With r²SCAN+U+rVV10, we obtain for Cs6Fe2O5 (space group No. 12) a mean Bader charge (Cs) of 0.77 e, a mean Bader charge (Fe) of 1.14 e and a mean Bader charge (O) of -1.38 e.